DFT results

P2PdS6 (space group C2), 2D slab, N = 2 layers
functional: HSE06+D3
mean distance to the nearest neighbour: 2.060 Å
height between the outermost atoms: 9.803 Å
mean spacing of the layers: 6.646 Å

Mo2S5Se3V2 (space group P1)
functional: r²SCAN+D3(BJ)-ATM
remark: doubtful: a missing or small moment may come from starting with too little spin, or none
density of states within about 0.4 eV of the Fermi level: 0.529 states/eV per atom

Mo3TaW8 (space group C2/m), neutral Ta antisite on the Mo site (next to 2 Mo and 6 W), simulation box of 36 atoms
functional: hybrid DFT (HSE06)
density of states within about 0.4 eV of the Fermi level: 0.341 states/eV per atom

CdCu2Se2SiTe2 (space group P1)
functional: PET-MAD-S 1.6 (machine-learned potential)
volume: 25.1 Å³/atom